Calculated properties

(11-20)-oriented La₂PTe surface (R3m, #160), 12.7 Å thick film by PBEsol → workfunction 2.82 eV
Mn3Fe4 (I4/mmm) by PBEsol → cell volume per atom 10.7 A^3/atom
SbSeCl (P63mc), sheet, 2 layers by rVV10 (remark: doubtful) → IP 6.91 eV
SrPtSn₃ (Fmm2, #42) by SCAN → density of states N(E) averaged over approximately EF ± 0.4 eV 0.338 states/eV per atom